DFT results

When triclinic Fe₂BaGeSe₆ (#2) is calculated with r2SCAN, the ΔHf is -0.74 eV/atom.
In the lab, ScF3 (Pm-3m) shows a formation enthalpy of -1629.2 kJ/mol (298 K). We ran r2SCAN on orthorhombic scandium fluoride (#62) and found that its ΔHf is -4.22 eV/atom.